Computed values

* the reaction Ta(NH3)I2* → Ta(NH3)I* + I* on N-terminated ε-TaN(10-11): harmonic transition-state theory on r2SCAN+rVV10//rev-vdW-DF2 (remark: the same calculation in rev-vdW-DF2 missed its lab check on barriers) decadic logarithm of the forward rate coefficient in s⁻¹ at 200 °C 12.1, decadic logarithm of the forward rate coefficient in s⁻¹ at 300 °C 12.2, decadic logarithm of the forward rate coefficient in s⁻¹ at 400 °C 12.2, log₁₀(k_−1/s⁻¹), reverse step, per site with θ = 1 for each reacting adsorbate, T = 300 °C 11.0
* AlH* dissociation to Al* and H* on the Co(0001) surface: harmonic transition-state theory on r2SCAN+rVV10//rev-vdW-DF2 (remark: the same calculation in rev-vdW-DF2 missed its lab check on barriers; the saddle is mainly another motion than the bond's breaking) decadic logarithm of the forward rate coefficient in s⁻¹ at 200 °C 5.5, decadic logarithm of the forward rate coefficient in s⁻¹ at 300 °C 6.8, decadic logarithm of the forward rate coefficient in s⁻¹ at 400 °C 7.7, log₁₀(k_−1/s⁻¹), reverse step, per site with θ = 1 for each reacting adsorbate, T = 300 °C 7.8
* reaction C6H6* → cyclo[CCHCHCHCHCH]* + H* on Si-terminated C54-TiSi2(111): harmonic transition-state theory on r2SCAN+rVV10//rev-vdW-DF2 (remark: the same calculation in rev-vdW-DF2 missed its lab check on barriers) decadic logarithm of the forward rate coefficient in s⁻¹ at 200 °C 2.1, decadic logarithm of the forward rate coefficient in s⁻¹ at 300 °C 3.8, decadic logarithm of the forward rate coefficient in s⁻¹ at 400 °C 5.0, log₁₀(k_−1/s⁻¹), reverse step, per site with θ = 1 for each reacting adsorbate, T = 300 °C 3.4, log10 of the reactive sticking coefficient at 300 °C -7.4
* N(CH₃)₂ + O → CH₃NCH₂ + OH reaction with all species adsorbed on Mo(110): harmonic transition-state theory on rev-vdW-DF2 (remark: this method missed its lab check on barriers; a lower path, on which other bonds change too, may exist) base-10 logarithm of the per-site forward rate constant in s⁻¹ at 200 °C and unit coverages -0.6, base-10 logarithm of the per-site forward rate constant in s⁻¹ at 300 °C and unit coverages 1.7, base-10 logarithm of the per-site forward rate constant in s⁻¹ at 400 °C and unit coverages 3.3, log₁₀(k_−1/s⁻¹), reverse step, per site with θ = 1 for each reacting adsorbate, T = 300 °C 4.4
* reaction Al(CH₃)₂Cl₂* + Rh(PF₃)₂* → Rh(CH₃)(PF₃)₂* + Al(CH₃)Cl₂* on the Al/Rh-terminated RhAl(110) surface: harmonic transition-state theory on RPBE//rev-vdW-DF2 base-10 logarithm of the per-site forward rate constant in s⁻¹ at 200 °C and unit coverages -4.5, base-10 logarithm of the per-site forward rate constant in s⁻¹ at 300 °C and unit coverages -1.6, base-10 logarithm of the per-site forward rate constant in s⁻¹ at 400 °C and unit coverages 0.5, log₁₀(k_−1/s⁻¹), reverse step, per site with θ = 1 for each reacting adsorbate, T = 300 °C 1.9
* surface reaction CH₂NC(a) → CH₂(a) + CN(a) over Si-terminated IrSi(011) (axes b < a < c): harmonic transition-state theory on rev-vdW-DF2 (remark: this method missed its lab check on barriers) decadic logarithm of the forward rate coefficient in s⁻¹ at 200 °C -1.7, decadic logarithm of the forward rate coefficient in s⁻¹ at 300 °C 1.2, decadic logarithm of the forward rate coefficient in s⁻¹ at 400 °C 3.2, log₁₀(k_−1/s⁻¹), reverse step, per site with θ = 1 for each reacting adsorbate, T = 300 °C 2.6
* CH₂NH* → CHNH* + H* on Ru(101̄1): harmonic transition-state theory on RPBE//rev-vdW-DF2 decadic logarithm of the forward rate coefficient in s⁻¹ at 200 °C 12.4, decadic logarithm of the forward rate coefficient in s⁻¹ at 300 °C 12.6, decadic logarithm of the forward rate coefficient in s⁻¹ at 400 °C 12.7, log₁₀(k_−1/s⁻¹), reverse step, per site with θ = 1 for each reacting adsorbate, T = 300 °C 7.4, log10 of the reactive sticking coefficient at 300 °C 0.0
* the reaction SiICH2CHCH2* → SiCH2CHCH2* + I* on Co/Si-terminated CoSi(100): harmonic transition-state theory on RPBE//rev-vdW-DF2 decadic logarithm of the forward rate coefficient in s⁻¹ at 200 °C 7.8, decadic logarithm of the forward rate coefficient in s⁻¹ at 300 °C 8.6, decadic logarithm of the forward rate coefficient in s⁻¹ at 400 °C 9.1, log₁₀(k_−1/s⁻¹), reverse step, per site with θ = 1 for each reacting adsorbate, T = 300 °C 10.1
* reaction Si(CH3)2(N(CH3)2)* → N(CH3)2* + Si(CH3)2* on W(110): harmonic transition-state theory on rev-vdW-DF2 (remark: this method missed its lab check on barriers) decadic logarithm of the forward rate coefficient in s⁻¹ at 200 °C 7.0, decadic logarithm of the forward rate coefficient in s⁻¹ at 300 °C 8.2, decadic logarithm of the forward rate coefficient in s⁻¹ at 400 °C 9.0, log₁₀(k_−1/s⁻¹), reverse step, per site with θ = 1 for each reacting adsorbate, T = 300 °C 5.5
* the reaction CCCCC* → CCCC* + C* on Ir(111): harmonic transition-state theory on optB88-vdW//rev-vdW-DF2 (remark: the same calculation in rev-vdW-DF2 missed its lab check on barriers) decadic logarithm of the forward rate coefficient in s⁻¹ at 200 °C -2.8, decadic logarithm of the forward rate coefficient in s⁻¹ at 300 °C -0.1, decadic logarithm of the forward rate coefficient in s⁻¹ at 400 °C 1.8, log₁₀(k_−1/s⁻¹), reverse step, per site with θ = 1 for each reacting adsorbate, T = 300 °C 0.6
* Ni(PF₃)₄* dissociation to Ni(PF₃)₃* and PF₃* on Al–Ni-terminated NiAl(110) with an adlayer of 12.2 Al atoms nm⁻², A = 1.64 nm²: harmonic transition-state theory on rev-vdW-DF2 (remark: this method missed its lab check on clean surfaces' barriers; may be too fast, as any rise to the separated fragments isn't counted) decadic logarithm of the forward rate coefficient in s⁻¹ at 200 °C 2.4, decadic logarithm of the forward rate coefficient in s⁻¹ at 300 °C 4.2, decadic logarithm of the forward rate coefficient in s⁻¹ at 400 °C 5.5, log10 of the reactive sticking coefficient at 300 °C -9.5
* the reaction CHOH* → CH* + OH* on Ru/Si-terminated CsCl-type RuSi(110): harmonic transition-state theory on r2SCAN+rVV10//rev-vdW-DF2 (remark: the same calculation in rev-vdW-DF2 missed its lab check on barriers) decadic logarithm of the forward rate coefficient in s⁻¹ at 200 °C 3.3, decadic logarithm of the forward rate coefficient in s⁻¹ at 300 °C 4.9, decadic logarithm of the forward rate coefficient in s⁻¹ at 400 °C 6.0, log₁₀(k_−1/s⁻¹), reverse step, per site with θ = 1 for each reacting adsorbate, T = 300 °C -0.3
* reaction Ti(CH3)(Cp)* → Ti(CH3)* + (Cp)* on Al-terminated Al3Ti(110): harmonic transition-state theory on optB88-vdW//rev-vdW-DF2 (remark: the same calculation in rev-vdW-DF2 missed its lab check on barriers; the saddle has no imaginary mode on a rigid slab; a much lower path may exist; DFT didn't follow the whole path) decadic logarithm of the forward rate coefficient in s⁻¹ at 200 °C -3.6, decadic logarithm of the forward rate coefficient in s⁻¹ at 300 °C -0.4, decadic logarithm of the forward rate coefficient in s⁻¹ at 400 °C 1.9, log₁₀(k_−1/s⁻¹), reverse step, per site with θ = 1 for each reacting adsorbate, T = 300 °C 9.5
* breakdown of CCHCHCCHC already adsorbed on rhodium (111) into CCHCHC* and CHC*: harmonic transition-state theory on rev-vdW-DF2 (remark: this method missed its lab check on barriers) decadic logarithm of the forward rate coefficient in s⁻¹ at 200 °C -1.2, decadic logarithm of the forward rate coefficient in s⁻¹ at 300 °C 1.5, decadic logarithm of the forward rate coefficient in s⁻¹ at 400 °C 3.3, log₁₀(k_−1/s⁻¹), reverse step, per site with θ = 1 for each reacting adsorbate, T = 300 °C 2.7
* dissociation of adsorbed TiNBr₂ into adsorbed TiNBr and Br on the N/Ti-terminated TiN(100) surface: harmonic transition-state theory on rev-vdW-DF2 (remark: this method missed its lab check on barriers; the saddle has no imaginary mode on a rigid slab) decadic logarithm of the forward rate coefficient in s⁻¹ at 200 °C -1.4, decadic logarithm of the forward rate coefficient in s⁻¹ at 300 °C 1.1, decadic logarithm of the forward rate coefficient in s⁻¹ at 400 °C 2.8, log₁₀(k_−1/s⁻¹), reverse step, per site with θ = 1 for each reacting adsorbate, T = 300 °C 10.1
* elementary step SiBr₂Cl* + * → SiBrCl* + Br* on tetragonal MoSi₂(112) with Si termination: harmonic transition-state theory on r2SCAN+rVV10//rev-vdW-DF2 (remark: the same calculation in rev-vdW-DF2 missed its lab check on barriers) decadic logarithm of the forward rate coefficient in s⁻¹ at 200 °C 10.6, decadic logarithm of the forward rate coefficient in s⁻¹ at 300 °C 10.9, decadic logarithm of the forward rate coefficient in s⁻¹ at 400 °C 11.1, log₁₀(k_−1/s⁻¹), reverse step, per site with θ = 1 for each reacting adsorbate, T = 300 °C 7.0